Computed values

Compound, Symmetry, Case, Functional, Remark, Result
CrPd6In, P4/mmm, +1.5% uniaxial strain along [100], CHGNet 0.3.0 (machine-learned potential), -, atomic volume 15.8 Å3/atom
Ti₂N₂Se, "P6₃/mmc, hexagonal", -, SevenNet-l3i5 (machine-learned potential), -, E_f -1.34 eV per atom
TaTi₃C₂Ge₂, "Pmm2, orthorhombic", under uniaxial strain of -0.8% in the [001] direction, DFT-r2SCAN, -, optical reflectance for 589 nm light 47.24 %; real refractive index (589 nm) 3.610; 589 nm extinction coefficient 2.473; real refractive index (193 nm) 1.635; 193 nm extinction coefficient 2.433
CN, "Pnnm, orthorhombic", at 16 GPa, DFT-PBEsol, "doubtful: the k-points may have missed a band edge, or a crossing of bands", average electron effective mass 1.01 m₀
CH₄N₂Se, "P4/nmm, tetragonal", at 0.5 GPa, GW (G0W0 from r2SCAN), -, theoretical lowest direct bandgap 6.440 eV
CdHgZn₂Te₄, "Pm, monoclinic", "(001) plane strained biaxially by +2.4%, remaining dimensions unchanged", DFT-HSE06, -, theoretical Eg 0.98 eV
AuSi4, Ccce, -, DFT-PBEsol, -, atomic volume 15.9 Å3/atom
Ba₂ScBiZr₂O₉, "Cmmm, orthorhombic", -, DFT-r2SCAN, -, strong optical absorption onset E_onset at 10 μm⁻¹ 3.005 eV; optical reflectance for 589 nm light 18.79 %; real refractive index (589 nm) 2.530; 589 nm extinction coefficient 0.000; real refractive index (193 nm) 2.223; 193 nm extinction coefficient 1.239
CoCuO4, Cmmm, -, DFT-PBEsol, doubtful, lowest optical-branch frequency at the BZ center (negative for an imaginary mode) -65.95 cm⁻¹
GaCoF₆, "R-3, rhombohedral", at 10 GPa, DFT (LDA), -, net spin moment 0.50 Bohr magnetons per atom
Pt₃Ni₅, "I-4m2, tetragonal", -, DFT-PBEsol, -, lowest optical-branch frequency at the BZ center (negative for an imaginary mode) 96.51 cm⁻¹
BaSbH, "P1, triclinic", "(010) plane strained biaxially by +3%, remaining dimensions unchanged", DFT-PBEsol, -, theoretical lowest direct bandgap 0.439 eV
Ba₂CoO₂Cl₂, "I4/mmm, tetragonal", keeping the Sr₂CoO₂Cl₂ lattice, r2SCAN+rVV10, -, avg. NN distance rNN 2.407 Å; average of the 4 shortest interatomic distances from the Ba site 2.647 Å
LaPtSbO₆, "P-31m, trigonal", -, AM05, doubtful: it includes the strain energy of another functional's geometry, ΔE relative to the P312 configuration 48.39 meV/atom
CuVO3, Im-3, +1.6% biaxial strain in the (111) plane, DFT-PBEsol, -, real refractive index (589 nm) 1.684; real refractive index (193 nm) 1.809; 193 nm extinction coefficient 1.093
Li₂Ta₂SeTe₃, "P3m1, trigonal", -, DFT-PBEsol, -, lowest optical-branch frequency at the BZ center (negative for an imaginary mode) 31.66 cm⁻¹